Computed values

compound  symmetry  case  theory  remark  substitutional energy [eV]
Pt4Ni4Ge5Si3  Cm, monoclinic  Co-for-Ni substitution (Co_Ni) (next to 3 Ge and 3 Si), 1-in-8 replacement  HSE06  doubtful: it includes the strain energy of another functional's geometry  0.43
AuCu4Sn  F-43m, cubic  In-for-Sn substitution (In_Sn), 1-in-4 replacement  r²SCAN+SOC  doubtful  -0.44
Nb3Se4  P63/m  P substituting for Se (6-fold site), 1 in 24  HSE06  -  0.17
Na2LiAu3  P63/mmc  Ag substituting for Na, 1 in 12  GAM  -  0.45
CsRbSn2O3  R-3m, rhombohedral  S-for-O substitution (S_O), 1-in-12 replacement  TM  doubtful: it includes the strain energy of another functional's geometry  2.08
elpasolite Cs2NaYbCl6  -  Sr-for-Na substitution (Sr_Na), 1-in-4 replacement  HSE06  -  -5.37
Sc2Pd5Al  Pbam  Cd substituting for Pd (next to 2 Al, 7 Pd and 4 Sc), 1 in 20  MACE-MPA-0 (machine-learned potential)  -  1.71
Tl2GeF6  Fm-3m, cubic  Cl-for-F substitution (Cl_F), 1-in-24 replacement  HSE06  doubtful: it includes the strain energy of another functional's geometry  2.17
Cr3Si-type Mo3Si  -  Re-for-Si substitution (Re_Si), 1-in-8 replacement  r2SCAN  -  2.18
W2N  P63/mmc, hexagonal  C-for-N substitution (C_N), 1-in-8 replacement  HSE06  -  0.55
Mg2RuIn  P63/mmc  Sn substituting for In, 1 in 8  PET-MAD-S 1.6 (machine-learned potential)  -  -0.28
SrIn2SnO6  R3  Ca substituting for Sr, 1 in 4  SevenNet-l3i5+D3(BJ) (machine-learned potential)  -  -0.32
MgY2Rh4P3  C222, orthorhombic  Hf-for-Y substitution (Hf_Y), 1-in-6 replacement  r²SCAN+SOC  doubtful: it includes the strain energy of another functional's geometry  1.19
SrCd2Ge2  I4/mmm, tetragonal  Sb-for-Ge substitution (Sb_Ge), 1-in-10 replacement  r2SCAN  -  -0.01
Ti3IrCo2  P-3m1, trigonal  Mn-for-Co substitution (Mn_Co) (site 2 of 3), 1-in-12 replacement  r2SCAN  -  0.29
Cu3Au-type PdCu3  -  Mg-for-Pd substitution (Mg_Pd), 1-in-8 replacement  r2SCAN  -  0.13
Hf2ZrSnSe8  P2/m, monoclinic  P-for-Se substitution (P_Se) (site 2 of 4), 1-in-16 replacement  r²SCAN+D3(BJ)  doubtful: it includes the strain energy of another functional's geometry  2.24
PtAuAgZn  P4mm, tetragonal  Ni-for-Pt substitution (Ni_Pt), 1-in-8 replacement  PBEsol  -  0.65
wurtzite-stannite Cu2CdSiS4  -  vanadium-for-Cd substitution, 1-in-4 replacement  HSE06  -  -0.78
ordered InP0.125As0.875  Cm, monoclinic  Se-for-As substitution (Se_As) (site 4 of 7), 1-in-21 replacement  r2SCAN  doubtful  -0.02
Sn5Ge7  P3m1, trigonal  Ga-for-Ge substitution (Ga_Ge) (site 1 of 7), 1-in-21 replacement  PBEsol  doubtful  -0.02
MgTi3C  Pm-3m, cubic  Ag-for-Mg substitution (Ag_Mg), 1-in-7 replacement  LDA  doubtful: it includes the strain energy of another functional's geometry  -0.32
Heusler TiCu2Al  -  Ga-for-Al substitution (Ga_Al), 1-in-8 replacement  optB88-vdW  doubtful: it includes the strain energy of another functional's geometry  0.42
Al2C  P63/mmc, hexagonal  Hg-for-Al substitution (Hg_Al), 1-in-36 replacement  r2SCAN  -  2.31